With r²SCAN, we obtain for TaSiSb [No. 129] a states at Fermi level with spin-orbit coupling of 0.18 per eV per atom.

Calculations on Al$_{3}$S$_{3}$I [No. 62] with r2SCAN+rVV10 yield a nearest neighbours (Al–S) of 2.27 Å and a nearest neighbours (Al–I) of 2.47 Å.

With r2SCAN+U, we obtain for Na$_{2}$MnOsO$_{6}$ (sodium manganese osmium oxide) [No. 87] a states at Fermi level with spin-orbit coupling of 0.29 per eV per atom.

Calculations on the Sc-Mg-Rh compound Sc$_{2}$MgRh$_{3}$ [No. 164] with r²SCAN yield an elastic constant (C11) of 228 GPa, an elastic constant (C12) of 100 GPa, an elastic constant (C13) of 101 GPa, an elastic constant (C33) of 225 GPa, an elastic constant (C44) of 68.1 GPa and an elastic constant (C14) of -4.1 GPa.

With r²SCAN, we obtain for EuAmZr$_{2}$O$_{7}$ (europium americium zirconium oxide) [No. 74] a volume of 13.7 Å³ per atom.

With r2SCAN+rVV10, we obtain for K$_{2}$TeI$_{2}$Cl$_{4}$ [No. 87] a band centre from the valence band top (filled shells, I 5p) of -1.39 eV, an electrons per atom (filled shells, Cl 3p) of 5.5 and a band centre from the valence band top (filled shells, Cl 3p) of -2.45 eV.

Calculations on CuInS$_{2}$ (copper indium sulfide) [No. 156] with r²SCAN yield a mean Bader charge (Cu) of 0.53 e, a mean Bader charge (In) of 1.25 e and a mean Bader charge (S) of -0.89 e.

Experimentally, CePd2Si (Pnma) has a saturation moment per atom of 0.275 μB (Fe3C type). With r²SCAN, we obtain for CePd2Si [No. 62] a net moment of 0.00 μB per atom.

Calculations on Ag3US4 [No. 13] with r²SCAN yield a mean Bader basin volume (Ag) of 18.2 Å³, a mean Bader basin volume (U) of 18.4 Å³ and a mean Bader basin volume (S) of 22.5 Å³.

With r²SCAN, we obtain for the Ti-Fe-Ru compound Ti$_{5}$FeRu$_{4}$ [No. 123] a volume of 14.2 Å³ per atom.

Calculations on CoBr2·2H2O [C2/m] with r2SCAN+U+rVV10 yield a mean spins with what they induce (Co) of 3 μB.

With r²SCAN, we obtain for the Zr-In compound Zr$_{2}$In$_{5}$ [No. 127] an interband ε2 (3 eV) of 17 and an interband ε2 (5 eV) of 10.